According to the RPA on the bulk modulus (on r²SCAN's orbitals), monoclinic Cu<sub>2</sub>Ga<sub>2</sub>Te<sub>3</sub>S (C2) has a RPA bulk modulus of 65.7 GPa.
At the the RPA on the bulk modulus (on r²SCAN's orbitals) level, ScPd6Bi (P4/mmm) shows a RPA bulk modulus of 158.9 GPa.
According to the RPA on the bulk modulus (on r²SCAN's orbitals), chalcopyrite CdSnP2 (I-42d) has a RPA bulk modulus of 66.5 GPa.
At the the RPA on the bulk modulus (on r²SCAN's orbitals) level, hexagonal Tl<sub>3</sub>OCl (P6<sub>3</sub>/mmc) shows a RPA bulk modulus of 28 GPa.
At the the RPA on the bulk modulus (on r²SCAN's orbitals) level, orthorhombic Ga<sub>2</sub>Se<sub>2</sub>S (Imm2) shows a RPA bulk modulus of 38 GPa.
According to the RPA on the bulk modulus (on r²SCAN's orbitals), rhombohedral Ti<sub>4</sub>CN<sub>3</sub> (R-3m) has a RPA bulk modulus of 279 GPa.